Calculated properties

hcp yttrium (P63/mmc), +0.5% biaxial strain in the (0001) plane; DFT (PBE); density of states within about 0.2 eV of the Fermi level: 1.927 states/eV per atom; mean Fermi velocity: 2.638 10⁵ m/s
intermetallic TiCd (P4/nmm); r2SCAN meta-GGA; density of states within about 0.2 eV of the Fermi level: 0.574 states/eV per atom; mean Fermi velocity: 3.694 10⁵ m/s; Drude plasma energy (mean over directions): 4.254 eV; Drude plasma energy (in the basal plane): 4.470 eV; Drude plasma energy (along c): 3.786 eV; resistivity times mean free path, ρλ (mean over directions): 15.86 10⁻¹⁶ Ω m²
D022 NbAl3 (I4/mmm); WC; density of states within about 0.2 eV of the Fermi level: 0.163 states/eV per atom; mean Fermi velocity: 2.927 10⁵ m/s
Ta2VNbC2 (tantalum vanadium niobium carbide) (P3m1); r2SCAN meta-GGA; density of states within about 0.2 eV of the Fermi level: 0.310 states/eV per atom; shear modulus (Hill average): 130.0 GPa; Young's modulus (Hill average): 332.2 GPa; elastic constant C11: 465.0 GPa; elastic constant C12: 152.7 GPa; elastic constant C13: 133.7 GPa
rhombohedral elemental antimony (R-3m), at 1 GPa; PBE+D3(BJ) (remark: doubtful); density of states within about 0.2 eV of the Fermi level: 0.092 states/eV per atom
intermetallic TaRhCoAl (P4mm); DFT (PBEsol); density of states within about 0.2 eV of the Fermi level: 0.634 states/eV per atom; mean Fermi velocity: 4.256 10⁵ m/s; shear modulus (Hill average): 104.5 GPa; Young's modulus (Hill average): 271.6 GPa; elastic constant C11: 362.3 GPa; elastic constant C12: 140.4 GPa
HfRuPtSi2 (hafnium ruthenium platinum silicide) (I-4m2); r2SCAN meta-GGA; density of states within about 0.2 eV of the Fermi level: 0.334 states/eV per atom; shear modulus (Hill average): 96.56 GPa; Young's modulus (Hill average): 251.7 GPa; elastic constant C11: 329.3 GPa; elastic constant C12: 161.4 GPa; elastic constant C13: 140.1 GPa
intermetallic YHg (Pm-3m); DFT-LDA; density of states within about 0.2 eV of the Fermi level: 1.091 states/eV per atom; mean Fermi velocity: 3.462 10⁵ m/s
intermetallic AgCuSn2 (P-3m1); DFT (PBE); density of states within about 0.2 eV of the Fermi level: 0.360 states/eV per atom; mean Fermi velocity: 10.25 10⁵ m/s
rock-salt lanthanum monosulphide (Fm-3m), +1% biaxial strain in the (001) plane; r2SCAN meta-GGA; density of states within about 0.2 eV of the Fermi level: 0.574 states/eV per atom; mean Fermi velocity: 6.991 10⁵ m/s; Drude plasma energy (mean over directions): 5.730 eV; Drude plasma energy (in the basal plane): 5.678 eV; Drude plasma energy (along c): 5.833 eV; resistivity times mean free path, ρλ (mean over directions): 11.46 10⁻¹⁶ Ω m²
Ba2LaIrO6 (barium lanthanum iridium oxide) (R-3), on the lattice of Ba2LaTaO6; DFT (PBEsol); density of states within about 0.2 eV of the Fermi level: 0.389 states/eV per atom
intermetallic AgCuSn (F-43m), on the lattice of AgCuAl; DFT (PBE); density of states within about 0.2 eV of the Fermi level: 0.332 states/eV per atom; mean Fermi velocity: 12.34 10⁵ m/s